ordered Ta0.5Nb0.5N (Pc, monoclinic) by LDA (remark: doubtful: it includes the strain energy of another functional's geometry) → mixing energy relative to NbN and TaN in the I41md structure -2.683 meV per atom